Computed values

With rev-vdW-DF2 on r2SCAN+rVV10 geometries, we obtain for one Kr atom in vitreous Al3O3N (single-cell bottleneck, center-to-nearest-atom distance 2 Å in the pristine glass, closest approach 2.44 Å between Kr and Al) (remark: not checked against measurements; a learned potential made the glass; bonds of the glass change; what the saddle joins is unconfirmed; the top is approximate, as no saddle converged) an overall permeation barrier along the optimal minimum-energy path (MEP) through the glass, referenced to the isolated gas species of 6.11 eV and a bottleneck energy of the easiest diffusion path through the glass, relative to the most stable site of 3.84 eV.
With rev-vdW-DF2 on r2SCAN+rVV10 geometries, we obtain for one He atom in amorphous Y2O3 (at one cell's bottleneck, in a ring of 4 Y and 4 O atoms, centred 2.01 Å from the nearest atom of the undisturbed glass, closest contact He to O 2.20 Å) (remark: not checked against measurements; a learned potential made the glass) an overall permeation barrier along the optimal minimum-energy path (MEP) through the glass, referenced to the isolated gas species of 0.71 eV and a bottleneck energy of the easiest diffusion path through the glass, relative to the most stable site of 0.54 eV.
With PBE0-D3(BJ) on r2SCAN+rVV10 geometries, we obtain for one HCl molecule in amorphous GeS2 (at one cell's bottleneck, in a ring of 12 Ge and 12 S atoms, centred 2.68 Å from the nearest atom of the undisturbed glass, closest contact H to S 2.26 Å) (remark: not checked against measurements; a learned potential made the glass; for the intact gas, which may also react with the glass; the top is approximate, as no saddle converged) an overall permeation barrier along the optimal minimum-energy path (MEP) through the glass, referenced to the isolated gas species of 0.04 eV and a bottleneck energy of the easiest diffusion path through the glass, relative to the most stable site of 0.50 eV.
Calculations on one Ne atom in vitreous GeSe2 with r2SCAN on r2SCAN+rVV10 geometries (remark: not checked against measurements; a learned potential made the glass; in some cells the top is approximate, as no saddle converged) yield a permeation energy barrier ΔE_perm (top of the easiest pathway through the glass, with the free gas as zero), median value for 5 cells of 0.40 eV and an energy barrier for diffusion along the easiest path through the glass (highest point minus lowest-energy site, median of 5 supercells) of 0.45 eV.
With r2SCAN+rVV10, we obtain for one H2O molecule in vitreous Y2Si2O7 (at one cell's bottleneck, in a ring of 3 Y, 3 Si and 6 O atoms, centred 1.95 Å from the nearest atom of the undisturbed glass, closest contact H to O 1.47 Å) (remark: not checked against measurements; a learned potential made the glass; for the intact gas, which may also react with the glass; a lower path may be missing) an overall permeation barrier along the optimal minimum-energy path (MEP) through the glass, referenced to the isolated gas species of 0.88 eV, a bottleneck energy of the easiest diffusion path through the glass, relative to the most stable site of 2.30 eV and a zero-point energy correction to the permeation barrier of 0.11 eV.